Simulation summary

compound  space group  system  theory  remark  result
Mo4AsP3  Pm  -  PBEsol  -  formation enthalpy -0.57 eV/atom
chalcopyrite CuGaTe2  -  Fe dopant on a Cu site (Fe_{Cu}), 1 in 8  PBEsol  -  total spin moment per cell 3 μB; largest on-site spin moment 2.574 μB
Al4Zr2C5  R-3m  -  optB88-vdW  -  electronic DOS in a window of about ±0.4 eV centered on the Fermi energy 0.168 states/eV per atom
PdPb2  -  (100)-cut slab, about 14 Å thick, with Sn for the outermost Pb  HSE06  doubtful  electronic DOS in a window of about ±0.2 eV centered on the Fermi energy 0.464 states/eV per atom
PdNi2Sn4  C2/m  (110) surface, 3.9 Å film  r2SCAN  -  work function φ 4.56 eV
BaGa2Al4  -  (110)-cut slab, about 9 Å thick (on the ordered crystal's own axes), with Ge for the outermost Ga  PBEsol  -  ⟨d_NN⟩ 2.693 Å; vertical distance between the top and bottom atoms 7.404 Å; first-neighbor distance from a substitutional site to the film's host atoms 2.523 Å
TaRu5Si4  P4/mmm  (110) slab, 8.2 Å film  vdW-DF-C09  -  electronic DOS in a window of about ±0.2 eV centered on the Fermi energy 0.477 states/eV per atom
CoPt2Cu  R3m  -  PBEsol  -  bulk modulus K 238 GPa
CoPd  -  (10-10)-cut slab, about 9 Å thick ({211} on the underlying cubic axes), with Ir for the outermost Pd  HSE06  -  magnetic moment 1.25 μ_B/atom
MnVP2O8F2  P-1  neutral vacant O site (Va_{O}) (site 1 of 4), 28-atom cell  r2SCAN+rVV10  -  total spin moment per cell 10 μB; largest on-site spin moment 3.398 μB
Ba4PtO6  R-3c  Rh dopant on a Pt site (Rh_{Pt}), 1 in 4  r2SCAN+rVV10  -  total spin moment per cell 1 μB; largest on-site spin moment 0.505 μB
Sr3In4Ga2  C2/m  -  SG4  -  theoretical bandgap 0.00 eV